{"compound": "cubic VTaNbIr", "space_group": "No. 216", "method": "r2SCAN+SOC", "remark": "doubtful", "average electron speed at the Fermi level [10⁵ m/s]": 2.157}
{"compound": "Pt2Mo-type VNi2", "space_group": "No. 71", "system": "-2.4% biaxial strain in the (001) plane", "method": "MEAM (force field)", "remark": "doubtful: it relaxed to a cell whose proportions differ from the given one's by over 8%", "minimum optical phonon frequency ω_min at the Γ point (imaginary modes negative) [cm-1]": 213.0}
{"compound": "rhombohedral BaS2O6", "space_group": "No. 146", "method": "DSH", "calculated band gap [eV]": 9.39}
{"compound": "tetragonal titanium digermanide (TiGe2)", "space_group": "No. 139", "system": "on the lattice of WGe2", "method": "SOGGA11", "DOS near EF (about ±0.2 eV) [states/eV per atom]": 0.923, "average electron speed at the Fermi level [10⁵ m/s]": 4.173}
{"compound": "orthorhombic MnPt5", "space_group": "No. 65", "method": "r²SCAN", "atomic volume [Å³ per atom]": 15.1}
{"compound": "MgScAgNi", "space_group": "F-43m", "system": "on the lattice of MgScPdNi", "method": "LDA", "DOS near EF (about ±0.2 eV) [states/eV per atom]": 0.670, "average electron speed at the Fermi level [10⁵ m/s]": 5.420, "largest local spin magnetic moment μ_spin [μ_B]": 0.000}
{"compound": "cubic diamond (carbon)", "system": "+3% biaxial strain in the (110) plane", "method": "rSCAN", "calculated band gap [eV]": 3.93, "observed": "unstrained C (diamond, Fd-3m): band gap = 5.4 eV (0 K)"}
{"compound": "monoclinic Ni4Au", "space_group": "No. 12", "method": "r2SCAN+rVV10", "DOS near EF (about ±0.4 eV) [states/eV per atom]": 1.094, "spin polarization around the Fermi energy [%]": -72.56, "largest local spin magnetic moment μ_spin [μ_B]": 0.835}